First-principles data

## monoclinic La₇Ir₅ [C2/m]
optB86b-vdW results
formation enthalpy: -0.66 eV per atom